Simulation summary

r²SCAN on HSE06 geometries gives a C$_\text{Al}$ center in w-AlN (charge -2, spin 1/2, about Cs symmetry, nucleus: Al with 4 N at 1.83 to 1.91 Å, 4.39 Å from the atom with the most spin) (remark: this charge is never the stable one; the isotropic part lacks core polarization) an isotropic ²⁷Al hyperfine coupling a of 8.27 MHz and an axial ²⁷Al hyperfine coupling b (A∥ = a + 2b) of 0.76 MHz.
RPBE at r²SCAN's lattice gives a W$_\text{Hf}$-C$_\text{O}$ pair in baddeleyite-type HfO$_2$ (charge 0, at a 3-fold site of O, C1 symmetry, local vibrational mode: the only one, mainly a stretch of W-C) (remark: its lab check passed, but had no case like this) a harmonic wavenumber of 1101 cm-1.
DFT (LDA) predicts that an AbA-BcB-AbA-stacked MoSe$_2$/WSe$_2$/MoSe$_2$ heterotrilayer (sites lettered from the bottom, anions in capitals, strained to a common lattice) (remark: not checked against measurements) has a valence band maximum relative to the vacuum above of -5.132 eV and a conduction band minimum relative to the vacuum above of -4.167 eV.
r²SCAN+rVV10//rev-vdW-DF2 predicts that the reaction SiF3I* → SiF2I* + F* on Si-terminated NiSi2(111) (remark: the same calculation in rev-vdW-DF2 missed its lab check; the path may rise further; only an estimate, as no saddle converged) has an activation barrier from the adsorbed reactant of 0.53 eV and an energy of the transition state relative to the gas-phase reactant of 0.17 eV.
transition-state theory with Eckart tunneling on ωB97M-V//ωB97X-D3(BJ) gives the gas-phase oxidative addition CoCp(CO) + NH3 → CoH(NH2)Cp(CO) (remark: this method missed its lab check on rates; needs a change of spin, so may be far slower; may be far slower at low pressure) a log10 of the reaction probability per collision (100 °C, singlet path, high-pressure limit) of -20.2, a log10 of the reaction probability per collision (200 °C, singlet path, high-pressure limit) of -17.0, a log10 of the reaction probability per collision (300 °C, singlet path, high-pressure limit) of -14.9 and a log10 of the reaction probability per collision (400 °C, singlet path, high-pressure limit) of -13.5.
DFT-r2SCAN predicts that an O atom (bonded to 2 In and 1 Ga; 3.72 Å from the defect) at interstitial H (charge +1; as a hydroxyl; nearest metals Ga at 2.5 Å, In at 2.6 Å, In at 2.6 Å, In at 2.9 Å and In at 2.9 Å) in amorphous In-Ga-O with In:Ga = 1:2 (remark: such values missed their lab check; a learned potential made the glass; includes a lasting rearrangement of the glass) has a quadrupole coupling C_Q of ¹⁷O of 4.17 MHz and a field-gradient asymmetry η of 0.66.
RPBE at r²SCAN's lattice gives an In$_\text{Si}$-C$_\text{Si}$ pair in diamond cubic Si (charge -1, C3v symmetry) a mean distance from C to 3 Si neighbours (for the defect's C, 64-site cell, one k-point) of 1.958 Å.
DFT-r2SCAN predicts that polar orthorhombic (Pca21) ZrO$_2$ with Ga on 6.25% of the cation sites and F on 3.12% of the anion sites (stress-free, one quasi-random Zr30Ga2O62F2 cell, single domain, axis 1 the long one and 3 along the polarization as counted from fluorite) (remark: not checked against measurements) has a piezoelectric constant d33 of -1.6 pm/V, a piezoelectric constant d31 of -6.1 pm/V, a piezoelectric constant d32 of -2.7 pm/V, a piezoelectric constant d15 of -7.2 pm/V, a piezoelectric constant d24 of 10.8 pm/V and a piezoelectric constant d33,f of a clamped film (along c) of -3.99 pm/V.
vdW-DF2 predicts that Mo(C$_6$H$_6$)$_2$ on the bare copper (111) surface (coverage 1.14 per nm², intact) (remark: the same calculation in r2SCAN+rVV10 missed its lab check) has an adsorption energy (negative if bound) of -0.70 eV.
r²SCAN molecular dynamics predicts that one impact of a neutral 14 eV Ar atom on (0001) plane of graphite (incident at 45° from the normal, on a line that passes 1.90 Å from C at the top and 1.47 Å from C at the top, slab at 0 K, depths below the host's highest atom, negative above it) (remark: one trajectory, not a mean) has a kinetic energy of the projectile (at 1.3 fs) of 14.03 eV, a kinetic energy of the projectile (at 9.2 fs) of 13.91 eV, a kinetic energy of the projectile (at 17.2 fs) of 13.29 eV, a kinetic energy of the projectile (at 25.5 fs) of 11.40 eV, a kinetic energy of the projectile (at 34.8 fs) of 8.12 eV and a kinetic energy of the projectile (at 39.1 fs) of 6.79 eV.
r²SCAN-D4/SMD//B3LYP-D4 with no outer waters gives the conversion of [Zn(H$_2$O)$_6$]²⁺ to dissolved [Zn(C$_6$H$_4$O$_2$)(H$_2$O)$_4$] in water with uptake of one C$_6$H$_4$O$_2$²⁻ and loss of 2 H$_2$O (ligand, in any protonation state: catecholate) (remark: the same calculation in ωB97M-V/SMD missed its lab check; the method's mean absolute error on like measurements is 8.8 log units) a log10 of the binding constant at 25 °C of 23.7.
PBEsol on rescaled r²SCAN geometries predicts that N at a vacancy trap site in Nb (space group Im-3m) (remark: not checked against measurements) has a log10 of the vacancies per host atom needed to trap half of the N (100 °C) of -5.0, a log10 of the vacancies per host atom needed to trap half of the N (400 °C) of -3.2 and a log10 of the vacancies per host atom needed to trap half of the N (800 °C) of -2.3.